First-principles data

formula  space group  functional  result
hexagonal Zr5CuSn3  No. 193  r²SCAN  crystallographic density Dx 7.64 g/cm^3; formation energy ΔEcp relative to the most competing phases -16 meV per atom; cohesion energy 5.25 eV atom⁻¹; total density of states (TDOS) at EF 0.75 per eV per atom
tetragonal Fe3Pd13  No. 123  r²SCAN  crystallographic density Dx 11.08 g/cm^3; formation energy ΔEcp relative to the most competing phases 13 meV per atom; cohesion energy 4.34 eV atom⁻¹; total density of states (TDOS) at EF 0.75 per eV per atom
pyrochlore Y2V2O7  -  r2SCAN+rVV10  crystallographic density Dx 5.25 g/cm^3; formation energy ΔEcp relative to the most competing phases 39 meV per atom; cohesion energy 6.81 eV atom⁻¹; total density of states (TDOS) at EF 0.09 per eV per atom
half-Heusler ThRhSb  -  r²SCAN  crystallographic density Dx 10.07 g/cm^3; formation energy ΔEcp relative to the most competing phases -118 meV per atom; cohesion energy 5.82 eV atom⁻¹